DFT results

Interstitial Mg in 3C-SiC (space group F-43m) (charge +2, no free-carrier scattering, 1e20 defects/cm³) was studied in PBEsol (partly with r²SCAN force constants) + T-matrix and Boltzmann transport (remark: the same calculation in r2SCAN missed its lab check on dopants that give free carriers; the defect's scattering is probably a little low; may not be converged in the phonon mesh), where its κ$_{lat}$ at 300 K with defect-induced IFC changes alone (defect mass set to zero) equals 286 W/m-K.